First-principles data

When a substrate-free film of 4 cation layers cut parallel to (001) from crystalline SnO2 of the α-PbO2 structure type (Pbcn) (pristine surface, indexed using lattice parameters 4.7, 5.7 and 5.2 Å) is calculated with r²SCAN+rVV10 (remark: not checked against measurements; it may have no barrier to the lower form; only metastable), the mean d(M–O_2c) at the surface is 1.98 angstrom, the Bader partial charge averaged over surface oxygen atoms bridging 2 cations is -1.19 e, the mean d(M–O_3c) at the surface is 2.13 angstrom and the Bader partial charge averaged over surface oxygen atoms bridging 3 cations is -1.27 e.
When a free-standing Hf0.5Zr0.5O2 slab (parent phase: non-polar orthorhombic Pbcn, orientation: (111), cation layers: 5) (indexed with a = 4.9 Å, b = 5.7 Å, c = 5.2 Å, alternating Hf/Zr planes, -1.5% in-plane biaxial strain, unpassivated) is calculated with r²SCAN+rVV10 (remark: not checked against measurements; it may have no barrier to the lower form; only metastable), the ⟨M–O⟩ bond length of 2-coordinated O at the positive polar (P⁺) termination is 2.01 angstrom, the average Bader charge of 2-fold coordinated O on the positive polar surface is -1.27 e, the ⟨M–O⟩ bond length of 3-coordinated O at the positive polar (P⁺) termination is 2.14 angstrom, the average Bader charge of 3-fold coordinated O on the positive polar surface is -1.34 e, the ⟨M–O⟩ bond length of 4-coordinated O at the positive polar (P⁺) termination is 2.21 angstrom and the average Bader charge of 4-fold coordinated O on the positive polar surface is -1.36 e.